Calculated properties

We ran HSE on lead monoxide (space group P63mc) and found that its calculated monolayer band gap is 3.34 eV.

When Sn2Se3S (space group Pmn21) is calculated with HSE, the calculated monolayer band gap is 1.53 eV.

When Mn5(TeO3)4Cl2 (space group P21/c) is calculated with HSE, the calculated monolayer band gap is 3.75 eV.

We ran HSE on Y2GeAt2 (space group R-3m) and found that its calculated monolayer band gap is 0.61 eV.

We ran HSE on C6H4Cl2N2NiS (space group Pmma) and found that its calculated monolayer band gap is 2.31 eV.

When CH2HgN5 (space group P21/c) is calculated with HSE, the calculated monolayer band gap is 4.34 eV.

When SrZnSbBr (space group R-3m) is calculated with HSE, the calculated monolayer band gap is 0.74 eV.

We ran HSE on ScGaBr4 (space group C2/m) and found that its calculated monolayer band gap is 2.21 eV.

We ran HSE on PtS2 (space group R-3m) and found that its calculated monolayer band gap is 2.70 eV.

When AuNbS3 (space group P21/m) is calculated with HSE, the calculated monolayer band gap is 0.77 eV.

When Cu2TcBr6 (space group R-3) is calculated with HSE, the calculated monolayer band gap is 1.70 eV.

When SrAl2Br8 (space group P2/c) is calculated with HSE, the calculated monolayer band gap is 5.58 eV.

We ran r2SCAN+rVV10 on LaIBrF (space group R3m) and found that its calculated monolayer band gap is 3.29 eV and its calculated energy gap of an isolated layer including spin–orbit effects is 2.98 eV.

We ran HSE on C8H2Cl2O4Zn (space group P21/c) and found that its calculated monolayer band gap is 4.04 eV.

When Ti2IBr3 (space group Pmn21) is calculated with HSE, the calculated monolayer band gap is 2.64 eV.

When V3Br7Cl (space group P3m1) is calculated with r2SCAN+U+rVV10, the calculated monolayer band gap is 0.00 eV and the calculated energy gap in the semiconducting spin channel of a single layer is 3.76 eV.

We ran HSE on Y2SnAt2 (space group R-3m) and found that its calculated monolayer band gap is 0.40 eV.

We ran HSE on Nb3PoI7 (space group P3m1) and found that its calculated monolayer band gap is 1.34 eV.

When Zr2TaS6 (space group C2/m) is calculated with r2SCAN+rVV10, the calculated monolayer band gap is 0.00 eV.

We ran r2SCAN+rVV10 on TaMo4Se10 (space group P1) and found that its calculated monolayer band gap is 0.00 eV.

We ran r2SCAN+rVV10 on Ba4AgAu (space group C2/c) and found that its calculated monolayer band gap is 0.00 eV.

When Ba2NiIrSi2 (space group P-4m2) is calculated with r2SCAN+rVV10, the calculated monolayer band gap is 0.00 eV.

When CaHI (space group P4/nmm) is calculated with HSE, the calculated monolayer band gap is 4.88 eV.

We ran HSE on MnP2S6 (space group R3) and found that its calculated monolayer band gap is 1.13 eV.

We ran HSE on ScInBr4 (space group C2/m) and found that its calculated monolayer band gap is 2.31 eV.

We ran HSE on SrZrBr6 (space group C2/m) and found that its calculated monolayer band gap is 3.82 eV.

We ran r2SCAN+rVV10 on SrFeC (space group P4/nmm) and found that its calculated monolayer band gap is 0.00 eV.

We ran HSE on BaS2F10 (space group C2/c) and found that its calculated monolayer band gap is 6.56 eV.

We ran HSE on IrSbS4 (space group C2/m) and found that its calculated monolayer band gap is 2.05 eV.

We ran HSE on Ca(SH)Cl (space group C2/m) and found that its calculated monolayer band gap is 5.42 eV.

When Sr3ZnGa (space group Cmcm) is calculated with r2SCAN+rVV10, the calculated monolayer band gap is 0.00 eV.

When K2Sn(SH)6 (space group R-3) is calculated with r2SCAN+rVV10, the calculated monolayer band gap is 3.12 eV and the calculated energy gap of an isolated layer including spin–orbit effects is 3.10 eV.